Computed values

PBEsol gives Te substituting for Al in chalcopyrite CuAlSe2 in I-42d (10% Te) a net magnetic moment of the simulation cell (spin only) of 1 μB and a maximum local spin moment of 0.222 μB.
SOGGA predicts that Ba₂Mg₄Sn₃Ge in P4̄m2, No. 115 has an electronic density of states near the Fermi level (within about 0.4 eV) of 0.301 states/eV per atom.